Calculated properties

formula & system & method & remark & O 1s core-level shift (CLS) from the mean O binding energy in the pristine film [eV] \\
\hline
low-density non-crystalline InGaZnO4 (mass density 4.75 g/cm³) & O atom (neighbours Ga at 1.89 Å (which has 4 O), Ga at 1.91 Å (4 O), Zn at 1.95 Å (4 O); 2.12 Å from the defect) at an O vacancy (charge +2; the missing O was bonded to 2 In and 1 Ga; nearest metals Ga at 2.0 Å, In at 2.4 Å, Zn at 2.8 Å, Ga at 2.8 Å and In at 2.8 Å) & HSE06 ΔSCF on r²SCAN geometries & not checked against measurements; a learned potential made the glass; includes a lasting rearrangement of the glass; without the cell's charged background, about 0.2 eV higher per unit of positive charge & 0.55 \\